Computed values

With r²SCAN+rVV10, we obtain for S2TaTi3 [P4mm, tetragonal] a ΔHf of -1.03 eV/atom.

Calculations on B4CeOs4 [P4_2/n, tetragonal] with DFT-r2SCAN yield a volumetric mass density of 13.76 g/cc, a signed distance to the hull of all other phases (positive above) of -53 meV per atom and a cohesive energy Ec of 7.27 eV/atom.

With DFT-HSE06, we obtain for I4Li2Pd [I4/m, tetragonal] a theoretical energy gap of 2.21 eV.

Calculations on NbNiOs2 [Cmcm, orthorhombic] with DFT-r2SCAN yield a net spin moment of 0.00 Bohr magnetons per atom.

Calculations on LaO4Os [C2/c, monoclinic] with DFT-r2SCAN yield a theoretical smallest valence-to-conduction band separation at the same k-point of 0.79 eV.

Calculations on AsAu3Cs3Sb [R3m, rhombohedral] with r²SCAN+rVV10 yield a V/N of 34.3 Å3/atom.

With r²SCAN+U+rVV10, we obtain for Mn4NI5 [I-4] a V/N of 32.2 Å3/atom.

Calculations on alpha-SrCN2 [Pnma] with DFT-HSE06 yield a theoretical smallest valence-to-conduction band separation at the same k-point of 5.56 eV.

With PET-OMat corrected by r²SCAN, by classical dynamics at 300 K, we obtain for Nd2Si2O7 [C2/m] (temperature: 1200) a linear thermal expansion coefficient at 300 K from molecular dynamics with a DFT-corrected potential of 1.8 ppm/K.

Calculations on NaMn2AsS [P4mm] (element: Mn) with r²SCAN+U+V yield an average U value from linear response theory with r²SCAN of 4.99 eV and an average metal–ligand intersite Hubbard V from linear response (r2SCAN) of 0.13 eV.

With DFT-r2SCAN, we obtain for Lu2ScTl3 [Cmmm] a net spin moment of 0.00 Bohr magnetons per atom.

With DFT-r2SCAN, we obtain for Bi2Gd6Mn [P-62m, hexagonal] a bulk modulus of 53 GPa.

Calculations on AlF6LiRb2 [P-3m1, trigonal] with DFT-r2SCAN yield a volumetric mass density of 3.63 g/cc.

With DFT-r2SCAN, we obtain for Ir4Rb3Te8 [R-3m, rhombohedral] a volumetric mass density of 7.27 g/cc, a signed distance to the hull of all other phases (positive above) of 33 meV per atom, a cohesive energy Ec of 3.82 eV/atom and a density of states at the Fermi level of 0.80 per eV per atom.

Calculations on Ni2RhV [I4/mmm, tetragonal] with DFT-r2SCAN yield a V/N of 11.8 Å3/atom.

Calculations on AlNbO6Sr2 [Fm-3m, cubic] with DFT-r2SCAN yield a ΔHf of -3.29 eV/atom.

Calculations on O6Ra2TcTi [Amm2, orthorhombic] with r²SCAN+rVV10 yield a ΔHf of -2.88 eV/atom.

Calculations on BaBi2Tc2 [I4/mmm, tetragonal] with r²SCAN+rVV10 yield a net spin moment of 0.00 Bohr magnetons per atom.

With r²SCAN+U, we obtain for NaFe2F6 [Cmmm] a theoretical smallest valence-to-conduction band separation at the same k-point of 2.47 eV.

With r²SCAN+U, we obtain for F2Ti [Amm2, orthorhombic] a volumetric mass density of 4.09 g/cc and a signed distance to the hull of all other phases (positive above) of 206 meV per atom. Experimentally, F2Ti (phase not stated) has a density of 3.79 g/cm³ (powder, 298 K).

With DFT-r2SCAN, we obtain for purple plague (AuAl2) [Fm-3m] a net spin moment of 0.00 Bohr magnetons per atom.

With DFT-r2SCAN, we obtain for Cu4Pd4Pt3 [R-3m, rhombohedral] a ΔHf of -0.11 eV/atom.

Calculations on Pb2Th5O12 [I4/mmm] with DFT-PBEsol yield a ΔHf of -3.35 eV/atom.

Calculations on AlMn3 [P2_1, monoclinic] with DFT-r2SCAN yield a ΔHf of -0.14 eV/atom.

With r²SCAN+D4, we obtain for C2Cl5N [P2_1/m, monoclinic] a V/N of 25.3 Å3/atom.

With r²SCAN+U, we obtain for Al3BO6 [Pmn21] a shear modulus of 117 GPa and a Young's modulus of 291 GPa.

With r²SCAN+rVV10, we obtain for WTeSe [P63mc] a V/N of 23.0 Å3/atom.

Calculations on EuIr2As2 [I4/mmm] with DFT-PBE yield a ΔHf of -0.62 eV/atom.

With DFT-r2SCAN, we obtain for K2Mn3S4 [P2/c] a volumetric mass density of 2.92 g/cc, a signed distance to the hull of all other phases (positive above) of -49 meV per atom and a cohesive energy Ec of 3.88 eV/atom. When K2Mn3S4 (orthorhombic) is measured, the density is 2.85 g/cm³ (single crystal, pycnometry).

Calculations on Ba3I3Sb [Pm-3m, cubic] with DD-r²SCANH with spin-orbit coupling yield an excess of the smallest direct bandgap over the fundamental bandgap at the DD-r2SCANH level of 0.00 eV.

Calculations on NaScS2 [R-3m] with r²SCAN+rVV10 yield a V/N of 19.7 Å3/atom.

With DFT-HSE06, we obtain for B4CS4 [I-4, tetragonal] a theoretical energy gap of 2.80 eV.